DFT results

According to DFT-HSE06, ZrCu₂Ni₂Ga (space group #44) (remark: without LO-TO splitting) has a top zone-centre optical mode of 359 cm⁻¹.
At the evGW0@PBEsol level, MgZn₃S₂Se₂ (space group #38) shows a calculated energy gap of 3.10 eV.
According to DFT-r2SCAN, CaAgO2 (space group P4/mmm) has an electronic density of states near the Fermi level (within about 0.2 eV) of 0.150 states/eV per atom and a mean Fermi speed of 8.333 10⁵ m/s.
According to DFT-r2SCAN, CdZn3Se3Te (space group Cm) (remark: without LO-TO splitting) has a top zone-centre optical mode of 200 cm⁻¹.
According to r2SCAN+D4, Ga₄BAs₅ (space group #119) (+2% strain applied along the [100] axis) has a mean atomic volume of 20.8 Å³ per atom.
At the DFT-r2SCAN level, ZnBiP (space group #24) shows a mean atomic volume of 23.8 Å³ per atom.
According to DFT-r2SCAN, geikielite (MgTiO3) (space group R-3) has a unit-cell parameter a of 5.055 Å, a unit-cell parameter c of 13.87 Å, a calculated density of 3.903 g/cm³, a mean nearest-neighbour distance of 1.906 Å, a shortest Mg nearest-neighbour distance of 2.044 Å and a maximum first-shell bond length around magnesium of 2.148 Å. Measurements on it find a = 5.086 Å (geikielite) and a density of 3.85 g/cm³ (hexagonal, 298 K).
At the DFT-PBEsol level, RbNaZn₂P₂ (space group #99) shows a mean atomic volume of 22.1 Å³ per atom.
At the DFT-r2SCAN level, Nb₂AlC (space group #160) shows a calculated density of 6.418 g/cm³, a mean nearest-neighbour distance of 2.352 Å, a unit-cell parameter a of 3.094 Å, a unit-cell parameter c of 21.05 Å and a mean Nb-site bond distance (CN = 3) of 2.184 Å. Experiment gives Nb2AlC (P63/mmc) a density of 6.34 g/cm³ (polycrystal).
According to optPBE-vdW, aluminum monosulfide (space group #194) (under 6 GPa) has a wavenumber of the lowest-lying optical phonon at the Brillouin zone centre (negative if imaginary) of 53.43 cm⁻¹.
According to DFT-HSE06, Al₂In₂PAs₃ (space group #12) (ε_biax = +1.2% in the (001) plane) has an electronic density of states near the Fermi level (within about 0.2 eV) of 0.309 states/eV per atom, an energy relative to the unstrained structure of 2.821 meV atom⁻¹ and a mean in-plane stress (negative in compression) of 1.827 GPa.
According to revPBE0, MnRe₃Ga₄Si₄ (space group #107) (-1.5% strain applied along the [110] axis) has a calculated E_g (direct) of 1.839 eV.